r²SCAN+rVV10 gives the reaction RuEt(CO)2* + H2 → RuH(CO)2* + C2H6 on TiN(111), with a full layer of O in the places of the next N, and H on one O in three, carrying the product of O-H* + RuCpEt(CO)2 → O-RuEt(CO)2* + CpH (simulation cell cross-section 0.93 nm²) (remark: the precursor's own reaction is doubtful) an interatomic distance across the newly formed Ru–H bond in the relaxed product of 1.67 Å.

r²SCAN+rVV10 predicts that the reaction Ru(C6H6)(chd·H)* + H2 → RuH(C6H6)* + chd·H2 on amorphous WO3 with 4.1 OH per nm² (a model of tungsten's native oxide), carrying the product of O-H* + Ru(C6H6)(chd) → O-Ru(C6H6)(chd·H)* (simulation cell cross-section 1.46 nm²) (remark: one patch of a glass that a learned potential made) has an interatomic distance across the newly formed Ru–H bond in the relaxed product of 1.59 Å.

r²SCAN+rVV10 predicts that the reaction RuEt(CO)2* + H2 → RuH(CO)2* + C2H6 on wurtzite CoO(0001) with 5.7 bridging OH per nm² (a model of cobalt's native oxide), carrying the product of O-H* + RuCpEt(CO)2 → O-RuEt(CO)2* + CpH (simulation cell cross-section 1.40 nm²) has an interatomic distance across the newly formed Ru–H bond in the relaxed product of 1.58 Å.

r²SCAN+rVV10 gives the reaction Ru(cymene)(chd·H)* + H2 → RuH(cymene)* + chd·H2 on Si(100)-(2×1), with one H on each dimer atom, carrying the product of Si-H* + Ru(cymene)(chd) → Si-Ru(cymene)(chd·H)* (simulation cell cross-section 1.18 nm²) (remark: the precursor's own reaction is doubtful) an interatomic distance across the newly formed Ru–H bond in the relaxed product of 1.59 Å.

r²SCAN+rVV10 predicts that the reaction Ru(acac)(CO)2* + H2 → RuH(CO)2* + Hacac on hydroxylated monoclinic ZrO2(-111), with 4.5 bridging OH per nm², carrying the product of Ru(acac)2(CO)2 → Ru(acac)(CO)2* + acac* (simulation cell cross-section 1.33 nm²) (remark: the precursor's own reaction is doubtful) has an interatomic distance across the newly formed Ru–H bond in the relaxed product of 1.65 Å.

r²SCAN+rVV10 gives the reaction Ru(C6H6)(chd·H)* + H2 → RuH(C6H6)* + chd·H2 on amorphous TiO2 carrying chemisorbed O-Ru(C6H6)(chd·H)* (from Ru(C6H6)(chd) + O-H*, H added to chd), 4.1 OH per nm² (simulation cell cross-section 1.46 nm²) (remark: one patch of a glass that a learned potential made) an interatomic distance across the newly formed Ru–H bond in the relaxed product of 1.61 Å.

r²SCAN+rVV10 gives the reaction Ru(cymene)(chd·H)* + H2 → Ru(chd·H)(H2)* + cymene (with the co-reactant's H-H bond parted) on amorphous HfO2 with 6.7 OH per nm², carrying the product of O-H* + Ru(cymene)(chd) → O-Ru(cymene)(chd·H)* (1.19 nm² cell) (remark: a structure isn't fully relaxed; one patch of a glass that a learned potential made) an interatomic distance across the newly formed Ru–H bond in the relaxed product of 1.55 Å.

r²SCAN+rVV10 predicts that the reaction Ru(C5H5)(CO)2* + H2 → RuH(CO)2* + CpH on β-Si3N4(0001) with 6.0 OH and 6.0 NH per nm², carrying the product of O-H* + RuCpEt(CO)2 → O-Ru(C5H5)(CO)2* + C2H6 (simulation cell cross-section 1.50 nm²) (remark: the slab has a lower form) has an interatomic distance across the newly formed Ru–H bond in the relaxed product of 1.55 Å.